Computed values

Task: estimate the LAK on r2SCAN geometries result for an O atom (bonded to 2 Ga and 1 Zn; 2.66 Å from the defect) at interstitial H (charge +1; as a hydroxyl; nearest metals Ga at 2.3 Å, Zn at 2.3 Å, Ga at 2.4 Å, Ga at 2.6 Å and Zn at 2.8 Å) in a-GaZnO (Ga:Zn = 1:1) (remark: such values missed their lab check; a learned potential made the glass).
Answer: electric quadrupole coupling constant C_Q of the O-17 nucleus 5.53 MHz